Calculated properties

With r2SCAN+rVV10//rev-vdW-DF2, we obtain for (CH₃)₂NNH₂(ads) → N(CH₃)₂(ads) + NH₂(ads) on Cp-precovered Ir(111) (1.9 (Cp) per nm²) (supercell area of 1.61 nm²) (remark: the same calculation in rev-vdW-DF2 missed its lab check on clean surfaces' barriers; the layer has a lower arrangement that the search missed; the clean surface's cell may differ in width) an energy of the transition state less that on the clean surface, both relative to the gas of 0.54 eV.

Calculations on HCOOH* → CHOH* + O* on Ru(0001) precovered with 0.6 cymene nm⁻² (1.59 nm² cell, cymene: p-cymene) with RPBE//rev-vdW-DF2 (remark: the clean surface's cell may differ in width) yield an energy of the transition state less that on the clean surface, both relative to the gas of 0.00 eV.

With RPBE//rev-vdW-DF2, we obtain for the reaction Rh(hfac)(CO)2* → Rh(CO)2* + hfac* on Rh(111) precovered with 10.2 Si per nm² (1.57 nm² cell, hfac: hexafluoroacetylacetonate) (remark: it binds differently on the clean surface) an energy of the transition state less that on the clean surface, both relative to the gas of -1.36 eV.

With RPBE//rev-vdW-DF2, we obtain for the reaction MoOF4* → MoF4* + O* on Mo(110) precovered with 10.7 CO per nm² (1.12 nm² cell) (remark: the barrier may be far too high, as the path may not begin at the reactant's lowest pose; the saddle has no imaginary mode on a rigid slab; it binds differently on the clean surface) an energy of the transition state less that on the clean surface, both relative to the gas of 3.77 eV.